Simulation summary

According to DFT (PBE), Al2PBi [R-3m] (under biaxial strain of -1.2% in the (0001) plane) (remark: doubtful: it includes the strain energy of another functional's geometry) has an E_strain of 5.139 meV/atom.